According to HSE, the neutral point defect Ge_Ni in RuNiLaGe2 (No. 119) (supercell size: 25 atoms, reference: pure elements) (remark: doubtful: it includes the strain energy of another functional's geometry) has an energy of formation of 1.9 eV. At the HSE level, a neutral Te vacancy (site 1 of 2) in La8Ge3AsTe4 (R-3m) (32-atom cell, from the pure elements) (remark: doubtful: it includes the strain energy of another functional's geometry) shows an energy of formation of 4.5 eV. According to PET-OMat-S (machine-learned potential), the neutral point defect Vac_W in Pt5W (No. 65) (Pt-rich limit, 36-atom supercell) has an energy of formation of -0.1 eV. According to GGA-PBEsol, a neutral La vacancy in hexagonal LaH3O3 (P63/m) (28-atom cell, from the pure elements) has an energy of formation of 13.8 eV. At the r2SCAN+D3(BJ)-ATM level, the neutral point defect Zr_Bi in Zr4ZnC2Bi (No. 187) (supercell size: 32 atoms, reference: pure elements) (remark: doubtful: it includes the strain energy of another functional's geometry) shows an energy of formation of 1.1 eV. According to mBEEF, the neutral point defect Vac_Sc in Cr4TaSc (No. 216) (supercell size: 24 atoms, reference: pure elements) has an energy of formation of 4.7 eV. At the PET-OMat-S (machine-learned potential) level, the neutral point defect Vac_In (site 1 of 4) in In8Cu4Ca (No. 12) (supercell size: 26 atoms, reference: pure elements) shows an energy of formation of 0.4 eV. According to r²SCAN, the neutral point defect Ag_Cu in Cu4AgTi (No. 216) (supercell size: 24 atoms, reference: pure elements) has an energy of formation of 0.9 eV. At the HSE level, the neutral point defect H_i in TlSr2SbO6 (No. 148) (supercell size: 30 atoms, reference: pure elements) (remark: doubtful: it includes the strain energy of another functional's geometry) shows an energy of formation of 0.2 eV. According to PBEsol+D3(BJ), the neutral point defect Te_Sb (site 2 of 2) in Al5Sb3Te3 (No. 25) (supercell size: 44 atoms, reference: pure elements) (remark: doubtful: it includes the strain energy of another functional's geometry) has an energy of formation of 0.5 eV. At the r²SCAN level, the neutral point defect Vac_Au in AuKRbP (No. 38) (supercell size: 32 atoms, reference: pure elements) shows an energy of formation of 1.9 eV. At the HSE level, a neutral P vacancy (site 4 of 4) in In5Ga2P4As3 (Cm) (42-atom cell, from the pure elements) (remark: doubtful: it includes the strain energy of another functional's geometry) shows an energy of formation of 3.1 eV. According to MS1, the neutral point defect S_Te (site 1 of 2) in Cd4STe3 (No. 115) (supercell size: 32 atoms, reference: pure elements) (remark: doubtful: it includes the strain energy of another functional's geometry) has an energy of formation of -0.3 eV. According to GGA-PBEsol, the neutral point defect Vac_Pd (13-fold site) in Pd4Rh2La2B (No. 123) (supercell size: 36 atoms, reference: pure elements) has an energy of formation of 1.5 eV. According to MACE-MPA-0 (machine-learned potential), the neutral point defect Ir_In (7-fold site) in In7Ir3 (No. 229) (Ir-rich limit, 40-atom supercell) has an energy of formation of 1.1 eV. At the HSE level, the neutral point defect In_i in Al2YInN4 (No. 156) (biaxially strained by +3% in the (0001) plane (ordered-cell indices), supercell of 32 atoms, chemical potentials of the pure elements) (remark: doubtful: it includes the strain energy of another functional's geometry) shows an energy of formation of 4.9 eV. According to HSE, the neutral point defect Sc_Ga in Ga3PdRh2Sc3 (No. 157) (supercell size: 27 atoms, reference: pure elements) (remark: doubtful: it includes the strain energy of another functional's geometry) has an energy of formation of 0.4 eV. At the HSE level, the neutral point defect Al_Sb (site 7 of 8) in AlGa4In3Sb8 (No. 8) (supercell size: 48 atoms, reference: pure elements) (remark: doubtful: it includes the strain energy of another functional's geometry) shows an energy of formation of 2.2 eV. At the rMS-RPBEl level, the neutral point defect Vac_Ca (site 1 of 2) in Ca2GeS4 (No. 4) (supercell size: 28 atoms, reference: pure elements) (remark: doubtful: it includes the strain energy of another functional's geometry) shows an energy of formation of 5.5 eV. At the r2SCAN+D3(BJ)-ATM level, the neutral point defect Vac_Zn in GaZnTi2 (No. 123) (supercell size: 32 atoms, reference: pure elements) shows an energy of formation of 2.1 eV. According to r²SCAN, a neutral H interstitial in Ti6TaAlC4 (P-6m2) (48-atom cell, from the pure elements) has an energy of formation of -0.8 eV. According to BEEF-vdW, a neutral Au vacancy in Pt4PdAu (P4/mmm) (24-atom cell, from the pure elements) has an energy of formation of 0.9 eV. At the r²SCAN level, the neutral point defect Vac_Ca in Al3RhCa2 (No. 194) (supercell size: 36 atoms, reference: pure elements) shows an energy of formation of 2.3 eV. At the r2SCAN+SOC level, the neutral point defect Vac_Mo (site 4 of 5) in Mo5WC3 (No. 8) (supercell size: 36 atoms, reference: pure elements) (remark: doubtful: it includes the strain energy of another functional's geometry) shows an energy of formation of 2.4 eV.